PBEsol gives O on the N site (ON) (next to 3 In and 3 Sc) in Al1 In1 N3 Sc1 (P3m1) (x_O = 16.7%) a computed largest Eg near the Fermi energy of 0.264 eV and a computed energy gap between occupied and unoccupied states of 0.000 eV.

PBEsol predicts that the (100) surface of In3Ga2Sb5 (C2) (10.1 Å film) has an IP of 4.8 eV.

PBEsol predicts that Al1 Ga1 Ti2 (P4/mmm) has a density of states within about 0.2 eV of the Fermi energy of 0.819 states/eV per atom.

revPBE gives W2MoReS8 (Pmm2) a density of states within about 0.4 eV of the Fermi energy of 0.230 states/eV per atom.

optB88-vdW gives Ag4AuCuSn6 (R-3) a density of states within about 0.4 eV of the Fermi energy of 0.379 states/eV per atom.

SevenNet-l3i5 (machine-learned potential) gives Ge3 S5 Se3 Sn1 (Cm) a volume of 23 Å³ per atom.

r2SCAN gives Mg on the Ag site (MgAg) (next to 2 Ag, 6 Mo and 4 Pt) in Ag2 Mo3 Pt2 W1 (Pm) (x_Mg = 25%) a density of states within about 0.4 eV of the Fermi energy of 0.748 states/eV per atom.

LDA predicts that a sheet of WMoO6 (Amm2) (2 layers) (remark: doubtful) has a work function Φ of 8.3 eV.